Computed values

formula & case & functional & remark & ¹¹⁵In quadrupolar coupling constant C_Q [MHz] \\
\hline
amorphous InGaZnO4 of low density (4.75 g/cm³) & In atom (bonded to 6 O at 2.10 to 2.65 Å), defect-free, quenched sample 2 & LAK on r2SCAN geometries & such values missed their lab check, which had only other elements; a learned potential made the glass & 299 \\